DFT results

With DFT-LDA, we obtain for tetragonal Ta2CoNi5Al4 in I4/mmm, No. 139 (remark: doubtful: it includes the strain energy of another functional's geometry) a TaCo3Al2–TaNi3Al2 mixing energy (P4/mmm endmembers as reference) of 7.072 meV per atom.